Calculated properties

With harmonic transition-state theory on rev-vdW-DF2, we obtain for the reaction CH3CNHCH* → CH3CNCH* + H* on Co/Si-terminated CoSi2(110) (remark: this method missed its lab check on barriers) a log10 k_fwd (s⁻¹) at 200 °C of 1.9, a log10 k_fwd (s⁻¹) at 300 °C of 4.0, a log10 k_fwd (s⁻¹) at 400 °C of 5.4 and a log10 of the backward rate constant in site⁻¹ s⁻¹ at 300 °C and unit coverages of 3.3. Calculations on the reaction Br(g) → Br(surface) on molybdenum (211) surface, bare before adsorption, with 2.1 × 10¹⁴ Br atoms/cm² adsorbed (periodic surface cell, 0.97 nm² in area) with RPBE//r2SCAN+rVV10 (remark: r2SCAN+rVV10 missed its lab check; its electronic state is in doubt; r2SCAN+rVV10's magnetism here may be an artefact) yield an average ΔE of reaction over the coverage range from zero to the present coverage of -3.82 eV. With ωB97X-D3(BJ), we obtain for the reactant-side complex (gas-phase insertion, SiH₂Cl₂ + GeH₂ → GeH₂ClSiH₂Cl) (in the singlet electronic state) a Si-Cl bond length (bond that breaks during the reaction) of 2.08 Å, a Mayer bond order for the silicon–chlorine bond that undergoes cleavage in the reaction of 1.00, a Si-Ge bond distance (bond that forms during the reaction) of 3.41 Å, a bond order (Mayer) of the Si–Ge bond formed on going from reactants to products of 0.09, a Ge-Cl bond distance (bond that forms during the reaction) of 2.63 Å and a bond order (Mayer) of the Ge–Cl bond formed on going from reactants to products of 0.30. With r2SCAN+rVV10 with HSE06 band edges, we obtain for Mo on Bi's site in rhombohedral Bi2Se3 (R-3m) (remark: a charge may not be stable; such peaks were too low in GaN; this method missed its lab check on levels) an Eem (radiative e⁻ capture, initial charge +1) of 0.40 eV. Calculations on the reaction CNH2* → CNH* + H* on Al/Cu-terminated θ-CuAl2(101) with harmonic transition-state theory on optB88-vdW//rev-vdW-DF2 (remark: the same calculation in rev-vdW-DF2 missed its lab check on barriers) yield a log10 k_fwd (s⁻¹) at 200 °C of 4.6, a log10 k_fwd (s⁻¹) at 300 °C of 6.1, a log10 k_fwd (s⁻¹) at 400 °C of 7.2 and a log10 of the backward rate constant in site⁻¹ s⁻¹ at 300 °C and unit coverages of 3.5. With DD-r2SCAN, we obtain for Pt on Si's site next to interstitial F in diamond cubic Si (Fd-3m) (net spin 0 μB at charge +1 and 1 μB at charge 0, in a metastable form at charge +1) a transition level ε(+/0) measured from the VBM of 0.55 eV and a transition level ε(+/0) measured down from the CBM of 0.60 eV. With rev-vdW-DF2, we obtain for an ordered monolayer of the carboxylic acid C12H25NO2 (R-COOH → RCOO* + ½ H2, R = 11-aminoundecyl) on unmodified iridium (111) (4.49 molecules/nm², 2 per cell) (remark: this kind of calculation missed its lab check; such changes were mostly too negative) a work function difference (coated minus uncoated) of -2.36 eV. Calculations on B on Si's site next to P on Si's site in Si2N2O (Cmc21) (charge +1, spin 1/2, about C1 symmetry, nucleus: B with 1 O at 1.43 Å and 3 N at 1.54 to 1.66 Å, part of the defect, 1.66 Å from the atom with the most spin) with HSE06 hybrid DFT (remark: not fully relaxed; in a test radical the isotropic part was over 25% off the all-electron value) yield an A(¹¹B) principal value (smallest in magnitude) of -11.9 MHz, a principal ¹¹B hyperfine coupling constant with the second-largest absolute value of -17.3 MHz, a principal ¹¹B hyperfine coupling constant with the largest absolute value of -18.6 MHz and a core contribution to A_iso(¹¹B) of 1.79 MHz. With RPBE//r2SCAN+rVV10, we obtain for the etch step *GaF2 + F2(g) → *GaF2-F + F (on 1 P), where F is shared with Ga (F2 splitting its F-F bond; once the site has reacted with 2 F2) on bare (110) surface of GaP (simulation box with 1.25 nm² in-plane area) (remark: not checked against measurements; a surface atom is also pulled from its site) a reaction energy ΔEr (product relative to isolated reactants) of -5.41 eV. With harmonic transition-state theory on optB88-vdW//rev-vdW-DF2, we obtain for the Cl-loss step SiCl₂N(C(CH₃)(NCH₃))(CH₃)* → SiClN(C(CH₃)(NCH₃))(CH₃)* + Cl* on the mixed Ni/Si-terminated NiSi(010) slab (axes b < a < c) (remark: the same calculation in rev-vdW-DF2 missed its lab check on barriers) a log10 k_fwd (s⁻¹) at 200 °C of 11.4, a log10 k_fwd (s⁻¹) at 300 °C of 11.7, a log10 k_fwd (s⁻¹) at 400 °C of 11.8 and a log10 of the backward rate constant in site⁻¹ s⁻¹ at 300 °C and unit coverages of 8.0. With r2SCAN ΔSCF, we obtain for a Ta-on-Hf substitution complexed with the N interstitial in baddeleyite-type hafnium(IV) oxide (charge 0, on the O site with 3 Hf at 2.04 to 2.14 Å, atom: Ta with 7 O at 1.99 to 2.30 Å and 1 N at 2.04 Å, part of the defect) (remark: such values missed their lab check, which had only other elements; the frozen core may make Ta's shifts 10 to 20% too large) a Ta 4f binding energy minus that of tantalum substituting for hafnium in charge state +1 of -0.75 eV, a Ta 4f initial-state CLS vs. Ta_Hf (q = +1) of -0.65 eV and a core-hole screening contribution to the Ta 4f binding-energy shift with respect to substitutional Ta_Hf with charge +1 of -0.10 eV. Calculations on a Cr-on-Sn substitution in tetragonal rutile tin(IV) oxide (charge 0, spin 1, about D2h symmetry, nucleus: O with 3 Sn at 2.05 to 2.06 Å, 3.63 Å from the atom with the most spin, mean of 4 alike) with HSE06 hybrid DFT yield a ¹⁷O isotropic hyperfine coupling constant of -0.24 MHz, an anisotropic ¹⁷O hyperfine coupling constant b (A∥ = a + 2b) of -0.17 MHz, a ¹⁷O quadrupolar coupling constant CQ of 6.74 MHz, a nuclear quadrupole coupling asymmetry η of 0.13 and a net spin within the atom's Voronoi cell of 0.000 electrons.